First-principles data

compound	symmetry	system	theory	highest spin magnetic moment among all atomic sites [μ_B]
VSSe	-	sheet, +0.5% biaxial strain in its plane	DFT-HSE06	1.240
GdGa3O6	C2/m	-	HSEsol	6.865